DFT-HSE06 gives β-CdC₂O₄ a calculated direct band gap of 5.17 eV.